Computed values

Formula, Symmetry, System, Functional, Remark, Result
orthorhombic Ta7NbPt2, Amm2, -, HSE, -, mean density of states in a window of roughly ±0.4 eV centred on EF 0.775 states/eV per atom; mixing energy relative to Nb4Pt and Ta4Pt in the Fmmm structure 0.935 meV atom⁻¹
trigonal Sn2GeS2Se4, P3m1, -, r2SCAN+rVV10, -, cell volume per atom 24.1 Å3/atom
cubic ScNi4Ag, F-43m, constrained to the NdNi4Ag lattice, PBEsol+U, -, mean density of states in a window of roughly ±0.2 eV centred on EF 1.188 states/eV per atom
tetragonal Y6Cd2AlIn3, I4mm, -, HSE, -, cell volume per atom 25.9 Å3/atom
ZrS2, P63mc, "+3% uniaxial strain along [11-20], other dimensions held", HSE06+D3, -, calculated direct band gap 2.379 eV; strain energy per atom 8.134 meV atom⁻¹; uniaxial stress (tension positive) 3.740 GPa
rhombohedral Cd3Hg2Te5, R3m, -, WC, -, formation energy from the elements -0.25 eV atom⁻¹
orthorhombic SnGeMo2O8, Imm2, -, HSE, not the ground state, highest spin magnetic moment among all atomic sites 1.306 Bohr magnetons; mixing energy relative to SnMoO4 and GeMoO4 in the I41md structure 7.883 meV atom⁻¹
tetragonal AuCu2In, P4/mmm, -, LDA, -, frequency of the lowest Γ-point optical mode (negative values denote imaginary frequencies) 75.84 cm-1
cubic AlP, -, -1.6% (111) biaxial strain, GGA-PBEsol, -, strain energy per atom 6.286 meV atom⁻¹; average in-plane stress (σxx + σyy)/2 (tensile > 0) -3.123 GPa
rhombohedral YGaSe3, R3m, constrained to the YInSe3 lattice, rev-vdW-DF2, doubtful: the gap is so narrow that the bands may be crossed or inverted, calculated direct band gap 0.053 eV
Co2NbSi2, I4/mmm, +0.8% biaxial strain in the (100) plane, r²SCAN, -, cell volume per atom 12.7 Å3/atom
cubic Ta6AlSn, Pm-3, -, GGA-PBEsol, -, cell volume per atom 17.7 Å3/atom